Simulation summary

chalcopyrite MgGeAs$_{2}$, bands: hse06, direction: fastest, kelvin: 300, field: 100, length: 50, height: 0.55 by ensemble Monte Carlo (on r2SCAN's valleys corrected by HSE06, with an input set by hand) (remark: with an input chosen by hand) → average electron transit velocity for the first 50 nm traveled in a 100 kV/cm field 4.07 10⁷ cm/s, Monte Carlo electron mobility along the field 3400 cm² V⁻¹ s⁻¹
MgS$_{2}$O$_{7}$ (P-1) by Slack's formula on r2SCAN's elastic constants → κ$_{lat}$ at 300 K from Slack's equation 1.87 W/(m·K)
Zr$_{3}$SnO (Cmcm) by the Boltzmann equation for a metal (r2SCAN, scaled by Ziman's formula, with PBEsol's spin-orbit correction) → phonon-limited resistivity at 77 K from the Ziman formula (r2SCAN, including any spin-orbit correction) 11.33 micro-ohm cm
Ba3Nb2S7 (I4/mmm) by isotropic Eliashberg theory in r2SCAN → r2SCAN superconducting transition temperature from isotropic Eliashberg theory including any spin-orbit correction 0.0 K
Th$_{2}$Cu$_{7}$Al$_{3}$ (P2/m) by r²SCAN → formation enthalpy -0.36 eV per atom
Cu$_{2}$FeO$_{4}$ (Imma) by r2SCAN+U, Reuss's bound at 300 K → K$_{R}$ (300 K, r2SCAN+U) 150.4 GPa
MnGe$_{2}$Te$_{4}$ (R-3m) by r²SCAN → mass density 6.01 g cm⁻³, decomposition energy ΔE$_{d}$ (compound minus competing phases) 11 meV atom⁻¹, crystal binding energy relative to isolated atoms 3.06 eV per atom, DOS at E$_{F}$ 0.33 per eV per atom
Sc$_{2}$RhAl (P4/mmm) by r²SCAN → formation enthalpy -0.76 eV per atom